| compound | space group | system | method | calculated band gap [eV] |
|---|---|---|---|---|
| SrSc2S3O | Cmc21 | (001) plane strained biaxially by +1.5% | DFT-HSE06 | 2.1 |
| HfWMn4 | F-43m | - | DFT-HSE06 | 0.0 |
| Cs2ScI5 | P4/mmm | under uniaxial strain of -0.75% in the [001] direction | LAK | 2.2 |
| KPH | P1 | under uniaxial strain of -1.5% in the [100] direction | CAM-B3LYP | 5.5 |